First-principles data

## AlC<sub>3</sub>Ti<sub>4</sub>(10-10) surface (P6<sub>3</sub>/mmc)
r2SCAN meta-GGA results
surface energy γ: 2.15 J m⁻²

## InTe3 (Cmcm)
r²SCAN+rVV10 results
area-normalized exfoliation energy: 24.8 meV Å⁻²
non-dispersion part of the exfoliation energy: 7.6 meV Å⁻²